Task: estimate the PBEsol+DMFT result for the Co-Ag-Sn compound Co$_{2}$AgSn$_{4}$ (space group R$\bar{3}$m).
Answer: largest screened d-shell local moment in the paramagnetic phase 0.142 μB, largest instantaneous d-shell magnetic moment 1.347 μB and quasiparticle mass renormalisation 1.268

Task: estimate the HSE06 result for the (101) surface plane of MnFe$_{2}$F$_{8}$ (manganese iron fluoride) (space group I$\bar{4}$2m) (8.7 Å thick film) (remark: not the ground state).
Answer: magnetic moment per atom 1.36 Bohr magnetons per atom

Task: estimate the r2SCAN+SOC result for ZnSiSbAs (space group I212121).
Answer: cell volume per atom 24.4 A^3/atom

Q: What does PBEsol give for Bi$_{W}$ (next to 5 S and 1 Te) in a sheet of S$_{3}$TeW$_{2}$ (1 out of 12) (remark: doubtful: the moment doesn't fit the electron count, so bands are partly filled on this k-mesh)?
A: The net spin magnetization integrated over the cell is 0.502 μB and the maximum local spin moment is 0.087 μB.

Task: estimate the MACE-MPA-0 (machine-learned potential) result for the Pd-Al compound Pd$_{7}$Al$_{3}$ (space group C2/m).
Answer: bulk elastic modulus 152 GPa

Q: What does HISS give for the (11$\bar{2}$0) surface plane of Ni-Au-In compound NiAuIn$_{2}$ (space group P$\bar{3}$m1) (8.3 Å thick film) (remark: doubtful: it includes the strain energy of another functional's geometry)?
A: The surface energy is 0.94 J m-2.

Q: What does PBEsol give for FeNi5 (space group Pmmm)?
A: The longitudinal acoustic velocity (polycrystalline average) is 6.291 km/s, the transverse acoustic velocity v$_{T}$ in polycrystalline form is 3.392 km/s and the θ$_{D}$ from the mean sound velocity is 514.6 K.

Q: What does r²SCAN give for Br$_{F}$ (2-fold site) in FeAg$_{3}$F$_{7}$ (iron silver fluoride) (space group Cmmm) (14.3% Br-doped) (remark: not the ground state)?
A: The electronic density of states near the Fermi level (within about 0.4 eV) is 0.398 states/eV per atom, the spin polarization near the Fermi level is 60.79 %, the net spin magnetization integrated over the cell is 4 μB and the maximum local spin moment is 3.971 μB.

Q: What does PET-OMAD-S (machine-learned potential) give for Ga6N3PAs2 (space group P31m)?
A: The cell volume per atom is 16.2 A^3/atom.

Q: What does PBEsol give for Fr₂NaAsBr₆ (space group Fm3̄m)?
A: The m$_{h}$* (harmonic average over directions) is 1.682 mₑ, the Voigt–Reuss–Hill shear modulus is 9.91 GPa, the Young's modulus E in the Hill approximation is 25.18 GPa, the elastic tensor component C$_{11}$ is 36.64 GPa and the elastic tensor component C$_{12}$ is 9.20 GPa.

Q: What does rev-vdW-DF2 give for IrSi (space group P21/c) (remark: doubtful: it includes the strain energy of another functional's geometry)?
A: The E$_{form}$ is -0.61 eV/atom.
Measurements on IrSi (Pnma) find a formation enthalpy of -134 kJ/mol, or -0.694 eV/atom (298 K).

Q: What does r2SCAN+SOC give for the (010) surface plane of ZrGe (zirconium monogermanide) (space group Cmcm) (20.1 Å thick film)?
A: The WF is 3.39 eV.

Q: What does HSEsol give for Sc$_{W}$ in a sheet of WSe$_{2}$ (tungsten diselenide) (14.3% Sc-doped)?
A: The calculated energy gap between occupied and unoccupied states is 0.000 eV.

Q: What does r2SCAN+D3(BJ) give for neutral Vac$_{Se}$ (site 3 of 4) in MoS$_{2}$Se$_{2}$V (space group Pm) (24-atom supercell)?
A: The electronic density of states near the Fermi level (within about 0.4 eV) is 0.198 states/eV per atom, the spin polarization near the Fermi level is 8.38 %, the net spin magnetization integrated over the cell is 1.868 μB and the maximum local spin moment is 0.696 μB.

Q: What does LDA give for the (010) surface of RbCO2 (space group Pbam) (22.6 Å film) (remark: doubtful)?
A: The WF is 4.11 eV.

Q: What does r2SCAN-L give for neutral Ge$_{Si}$ in Ag$_{2}$CaGeSi (space group I4mm) (25-atom host supercell, chemical potentials taken from the elemental phases) (remark: doubtful: it includes the strain energy of another functional's geometry)?
A: The formation energy is -0.07 eV.

Task: estimate the HSE06 result for a neutral Ge-on-Si antisite (3-fold site) in Si6C5Ge (space group C222) (72-atom cell).
Answer: calculated maximum bandgap in the neighbourhood of the Fermi energy 0.907 eV and calculated energy gap between occupied and unoccupied states 0.907 eV

Q: What does PET-OMat-S (machine-learned potential) give for the La-Zn-Bi compound La$_{6}$ZnBi$_{2}$ (space group P$\bar{6}$2m)?
A: The bulk elastic modulus is 38 GPa.

Task: estimate the PBEsol+DMFT result for the (110) surface of TaPd (space group P4/nmm) (4.6 Å film).
Answer: largest screened d-shell local moment in the paramagnetic phase 0.025 μB, largest instantaneous d-shell magnetic moment 0.803 μB and quasiparticle mass renormalisation 1.010

Q: What does WC give for the (10$\bar{1}$0) surface plane of U-Hg compound UHg$_{2}$ (space group P6/mmm) (4.4 Å thick film) (remark: doubtful: it includes the strain energy of another functional's geometry)?
A: The surface energy is 1.07 J m-2.

Q: What does PBEsol give for the (110) surface plane of Mn-Au-Ag compound MnAuAg (space group I4mm) (4.7 Å thick film)?
A: The electronic density of states near the Fermi level (within about 0.2 eV) is 0.570 states/eV per atom, the spin polarization near the Fermi level is -37.46 % and the maximum local spin moment is 4.090 μB.

Task: estimate the SevenNet-0 (machine-learned potential) result for Ru$_{Ti}$ in Ti$_{2}$C (dititanium carbide) (space group I4$_{1}$/amd) (1 out of 16).
Answer: ΔE$_{sub}$ 0.60 eV

Task: estimate the HSE06 result for the Mn-Fe-Ni compound MnFe$_{3}$Ni$_{8}$ (space group Fmmm).
Answer: calculated bandgap energy 0.00 eV

Task: estimate the HSE06 result for the (100) surface plane of Ir-Pt compound Ir$_{8}$Pt (space group I4/mmm) (8.1 Å thick film).
Answer: WF 4.71 eV

Q: What does PBEsol give for Zr$_{Y}$ in GeInS$_{4}$Y (space group P2$_{1}$) (1 out of 4) (remark: doubtful: the moment doesn't fit the electron count, so bands are partly filled on this k-mesh)?
A: The net spin magnetization integrated over the cell is 0.698 μB and the maximum local spin moment is 0.238 μB.

Q: What does MACE-MPA-0 (machine-learned potential) give for W$_{Sc}$ in ScHfZr$_{2}$N (scandium hafnium zirconium nitride) (space group P2/m) (1 out of 6)?
A: The ΔE$_{sub}$ is 0.87 eV.

Q: What does r²SCAN give for V substituting for Nb in Ta2NbMoSe8 (space group P-6m2) (1 in 4) (remark: doubtful: it includes the strain energy of another functional's geometry)?
A: The ΔE$_{sub}$ is -0.04 eV.

Task: estimate the HSE06 result for AuGaSe$_{2}$ (gold gallium selenide) (space group P4$_{2}$/m).
Answer: E$_{form}$ -0.50 eV/atom

Q: What does vdW-DF2 give for Al substituting for Ga (4-fold site) in inverse spinel CuGa2O4 (space group Imma) (1 in 8)?
A: The net spin magnetization integrated over the cell is 4 μB and the maximum local spin moment is 0.606 μB.

Task: estimate the r²SCAN result for LaAuZn$_{2}$Si (lanthanum gold zinc silicide) (space group Imm2).
Answer: E$_{form}$ -0.60 eV/atom

Q: What does r²SCAN give for neutral In$_{i}$ in CuIn$_{4}$MnSe$_{8}$ (copper indium manganese selenide) (space group R3m) (28-atom supercell)?
A: The electronic density of states near the Fermi level (within about 0.4 eV) is 0.094 states/eV per atom, the spin polarization near the Fermi level is -5.38 %, the net spin magnetization integrated over the cell is 9.87 μB and the maximum local spin moment is 4.463 μB.

Task: estimate the HSE06 result for the (110) surface plane of Ti-Rh-Al compound TiRh$_{4}$Al$_{5}$ (space group P4/mmm) (8.3 Å thick film) (remark: doubtful: it includes the strain energy of another functional's geometry).
Answer: surface energy 2.04 J m-2